DFT results

With DFT-HSE06, we obtain for AgIrBr4 (No. 12) a calculated energy band gap of an isolated layer of 1.87 eV.

Calculations on Zn(NO3)2·2H2O (No. 14) with DFT-HSE06 yield a calculated energy band gap of an isolated layer of 5.45 eV.

With r2SCAN+rVV10, we obtain for In(TeO3)Cl (No. 14) a calculated energy band gap of an isolated layer of 3.87 eV, a calculated E_g,dir (monolayer) of 3.96 eV and a calculated SOC-included band gap E_g of the monolayer of 3.83 eV.

With r2SCAN+rVV10, we obtain for Ca2I3Br (No. 164) a calculated energy band gap of an isolated layer of 4.43 eV and a calculated SOC-included band gap E_g of the monolayer of 4.12 eV.

With r2SCAN+rVV10, we obtain for TiSbTe4 (No. 12) a calculated energy band gap of an isolated layer of 0.00 eV.

Calculations on LaHI2 (No. 160) with DFT-HSE06 yield a calculated energy band gap of an isolated layer of 4.25 eV.

With DFT-HSE06, we obtain for YO(NO3) (Aem2) a calculated energy band gap of an isolated layer of 4.78 eV.

Calculations on CeP2O6F2 (No. 164) with r2SCAN+rVV10 yield a calculated energy band gap of an isolated layer of 1.69 eV.

With DFT-HSE06, we obtain for VS2 (No. 194) a calculated energy band gap of an isolated layer of 0.90 eV.

Calculations on FeTaTe3 (P21/m) with DFT-HSE06 yield a calculated energy band gap of an isolated layer of 0.41 eV.

Calculations on CrPS4 (No. 12) with DFT-HSE06 yield a calculated energy band gap of an isolated layer of 0.75 eV.

Calculations on PaSbSe4 (No. 12) with r2SCAN+rVV10 yield a calculated energy band gap of an isolated layer of 1.12 eV, a calculated E_g,dir (monolayer) of 1.23 eV and a calculated SOC-included band gap E_g of the monolayer of 0.96 eV.

Calculations on PuI4 (No. 2) with DFT-HSE06 yield a calculated energy band gap of an isolated layer of 0.50 eV.

Calculations on Ta2TeSe2 (C2/m) with r2SCAN+rVV10 yield a calculated energy band gap of an isolated layer of 0.00 eV.

Calculations on MoNBr3 (No. 2) with DFT-HSE06 yield a calculated energy band gap of an isolated layer of 2.02 eV.